Simulation summary

conversion of [Ni(H2O)6]²⁺ to the neutral complex [Ni(HPO4)(H2O)5] in aqueous solution by uptake of HPO4²⁻ and loss of H2O, ligand, in any protonation state: phosphate | ωB97M-V/SMD//B3LYP-D4 with 12 explicit outer waters (remark: this method missed its lab check; the method's mean absolute error on like measurements is 1.8 log units) | log10 K_assoc at T = 25 °C: 4.9 | standard free energy of reaction (ΔG°_r, 25 °C): -28.0 kJ/mol
reaction [Ru(NH3)4(H2O)2]³⁺ + NH3 ⇌ [Ru(NH3)5(H2O)]³⁺ + H2O in aqueous solution | r2SCAN-D4/SMD//B3LYP-D4 with 12 explicit outer waters (remark: the same calculation in ωB97M-V/SMD missed its lab check; the method's mean absolute error on like measurements is 1.9 log units) | log10 K_assoc at T = 25 °C: 3.5
[Pb(H2O)6]²⁺ + C3H4N2 = [Pb(C3H4N2)(H2O)4]²⁺ + 2 H2O (aqueous), ligand, in any protonation state: pyrazole | ωB97M-V/C-PCM//B3LYP-D4 with no outer waters (remark: the same calculation in ωB97M-V/SMD missed its lab check) | log10 K_assoc at T = 25 °C: 0.4
conversion of [Cu(H2O)6]²⁺ to dissolved [Cu(C4H5NO4)(H2O)3] in water with uptake of one C4H5NO4²⁻ and loss of 3 H2O, ligand, in any protonation state: iminodiacetate | r2SCAN-D4/SMD//B3LYP-D4 with 12 explicit outer waters (remark: the same calculation in ωB97M-V/SMD missed its lab check; the method's mean absolute error on like measurements is 1.9 log units; a structure keeps a stray imaginary mode) | log10 K_assoc at T = 25 °C: 17.6
conversion of [Fe(H2O)6]²⁺ to dissolved [Fe(C2H6O7P2)(H2O)4] in water with uptake of one C2H6O7P2²⁻ and loss of 2 H2O, ligand, in any protonation state: 1-hydroxyethane-1,1-diphosphonate | r2SCAN-D4/SMD//B3LYP-D4 with 12 explicit outer waters (remark: the same calculation in ωB97M-V/SMD missed its lab check; the method's mean absolute error on like measurements is 1.9 log units) | log10 K_assoc at T = 25 °C: 7.6
conversion of aqueous [Ni(H2O)6]²⁺ to [Ni(C3H5O3)(H2O)4]⁺ with uptake of one C3H5O3⁻ and loss of 2 H2O, ligand, in any protonation state: L-lactate | LC-ωPBE-D3(BJ)/SMD//B3LYP-D4 with no outer waters (remark: the same calculation in ωB97M-V/SMD missed its lab check; the method's mean absolute error on like measurements is 8.8 log units) | log10 K_assoc at T = 25 °C: 8.0
[Ce(H2O)8]³⁺(aq) + F⁻(aq) ⇌ [CeF(H2O)7]²⁺(aq) + H2O | r2SCAN-D4/SMD//B3LYP-D4 with no outer waters (remark: the same calculation in ωB97M-V/SMD missed its lab check; the method's mean absolute error on like measurements is 8.8 log units; Ce's f orbital was held fixed, which can move it by several kJ/mol) | log10 K_assoc at T = 25 °C: 20.3
the aqueous equilibrium [Ag(H2O)4]⁺ + NH2OH ⇌ [Ag(NH2OH)(H2O)2]⁺ + 2 H2O, ligand, in any protonation state: hydroxylamine | r2SCAN-D4/SMD//B3LYP-D4 with 12 explicit outer waters (remark: the same calculation in ωB97M-V/SMD missed its lab check; the method's mean absolute error on like measurements is 1.9 log units) | log10 K_assoc at T = 25 °C: 1.5
the aqueous equilibrium [CrCl5(H2O)]²⁻ + Cl⁻ ⇌ [CrCl6]³⁻ + H2O | ωB97M-V/C-PCM//B3LYP-D4 with no outer waters (remark: the same calculation in ωB97M-V/SMD missed its lab check) | log10 K_assoc at T = 25 °C: -2.8
aqueous equilibrium [Cu(NH3)2]⁺ + NH3 ⇌ [Cu(NH3)3]⁺ | DLPNO-CCSD(T)/CBS//B3LYP-D4 plus ωB97M-V/SMD solvation with no outer waters (remark: the same calculation in ωB97M-V/SMD missed its lab check; the method's mean absolute error on like measurements is 9.5 log units) | log10 K_assoc at T = 25 °C: -2.3
aqueous equilibrium [Fe(CN)3(H2O)3]⁻ + CN⁻ ⇌ [Fe(CN)4(H2O)2]²⁻ + H2O, ligand, in any protonation state: cyanide | ωB97M-V/SMD//B3LYP-D4 with 12 explicit outer waters (remark: this method missed its lab check; the method's mean absolute error on like measurements is 1.8 log units; a species may have a lower form) | log10 K_assoc at T = 25 °C: 5.3 | standard free energy of reaction (ΔG°_r, 25 °C): -30.1 kJ/mol
[Co(H2O)6]²⁺ + C6H5N3 ⇌ [Co(C6H5N3)(H2O)5]²⁺ + H2O in water, ligand, in any protonation state: benzotriazole | LC-ωPBE-D3(BJ)/SMD//B3LYP-D4 with no outer waters (remark: the same calculation in ωB97M-V/SMD missed its lab check; the method's mean absolute error on like measurements is 8.8 log units) | log10 K_assoc at T = 25 °C: 1.7